Computed values

We ran r2SCAN meta-GGA on Co2Ni2BeB4 [Immm, No. 71] and found that its volume is 8 Å^3/atom.
We ran r2SCAN meta-GGA on Ga2SiO5 [Pnma] and found that its electron DOS mass is 0.37 mₑ, its minimum directional electron effective mass is 0.33 mₑ, its largest principal value of the conduction-band effective mass tensor is 0.41 mₑ, its energy separation to the next conduction band at the CBM is 2.68 eV, its DOS effective mass md* for holes is 8.37 mₑ and its effective hole mass mh* along the direction of smallest mass is 2.45 mₑ.